CH₃CH(CH₃)OH* → CH₃C(CH₃)OH* + H* on Mo(110) precovered with 10.7 F/nm², slab cell with a surface area of 1.12 nm² by r2SCAN+rVV10//rev-vdW-DF2 (remark: the same calculation in rev-vdW-DF2 missed its lab check on clean surfaces' barriers; the layer has a lower arrangement that the search missed; the barrier may be too high, as the path starts above the reactants' lowest state; the barrier may be too low, as DFT didn't follow the whole path; any barrier to entering the layer is left out) => energy of the transition state relative to the gas-phase reactant 0.08 eV
bilayer of GaSe-type GaInS2 (S-In-Ga-S from the bottom) on PtSe2 midway between AbC AbbA and AbC BccB stacking, stacking sequence read from the bottom up, capital letters denote anions, lattice-matched by strain by LDA (remark: not checked against measurements) => energy relative to AbC AbbA stacking 22.58 meV per unit cell, interlayer spacing between the facing atomic planes 2.986 Å, electrostatic potential step (vacuum above minus below) 404.0 mV